Simulation summary

An In atom (bonded to 6 O; 3.68 Å from the defect) at an O vacancy holding one H (charge +1; as H on metal; the missing O was bonded to 1 In and 2 Zn; nearest metals Zn at 1.8 Å, Zn at 1.9 Å, In at 2.0 Å, In at 3.2 Å and In at 3.7 Å) in amorphous In-Zn-O with In:Zn = 5:1 was studied in r2SCAN meta-GGA (remark: not checked against measurements; a learned potential made the glass; without the cell's charged background, about 0.2 eV higher per unit of positive charge; with the core hole its sign may differ), where its In 1s binding energy shift without final-state effects, relative to the In average in the defect-free film equals 0.15 eV and its In 1s binding energy shift in the initial-state approximation, relative to the same atom without the defect equals 0.06 eV.
Within r2SCAN meta-GGA, an In atom (bonded to 5 O; 3.27 Å from the defect) at an O vacancy holding one H (charge +1; as H on metal; the missing O was bonded to 1 In and 2 Ga; nearest metals Ga at 1.8 Å, In at 2.3 Å, Zn at 2.8 Å, Zn at 2.8 Å and Zn at 3.1 Å) in a-InGaZnO (In:Ga:Zn = 1:2:1) (remark: not checked against measurements; a learned potential made the glass; without the cell's charged background, about 0.2 eV higher per unit of positive charge; with the core hole its sign may differ) is found to have an In 1s binding energy shift without final-state effects, relative to the In average in the defect-free film of -0.12 eV and an In 1s binding energy shift in the initial-state approximation, relative to the same atom without the defect of -0.08 eV.
An In atom (bonded to 5 O; 2.83 Å from the defect) at an O vacancy (charge +2; the missing O was bonded to 2 In and 2 Zn; nearest metals Zn at 2.4 Å, In at 2.5 Å, Zn at 2.7 Å, In at 2.8 Å and Zn at 2.9 Å) in amorphous In-Zn-O with In:Zn = 1:1 was studied in r2SCAN meta-GGA (remark: not checked against measurements; a learned potential made the glass; without the cell's charged background, about 0.2 eV higher per unit of positive charge; with the core hole its sign may differ), where its In 1s binding energy shift without final-state effects, relative to the In average in the defect-free film equals 0.13 eV and its In 1s binding energy shift in the initial-state approximation, relative to the same atom without the defect equals 0.17 eV.
Within r2SCAN meta-GGA, an In atom (neighbours O at 2.14, 2.16, 2.16, 2.21, 2.34 and 2.39 Å; nearest metal Zn at 3.07 Å; 2.65 Å from the defect) at interstitial H (charge +1; as a hydroxyl; nearest metals In at 2.5 Å, In at 2.6 Å, In at 2.6 Å, In at 2.7 Å and Ga at 2.8 Å) in amorphous In-Ga-Zn oxide (In:Ga:Zn = 4:1:1) (remark: not checked against measurements; a learned potential made the glass; without the cell's charged background, about 0.2 eV higher per unit of positive charge; with the core hole its sign may differ) is found to have an In 1s binding energy shift without final-state effects, relative to the In average in the defect-free film of 0.56 eV and an In 1s binding energy shift in the initial-state approximation, relative to the same atom without the defect of 0.38 eV.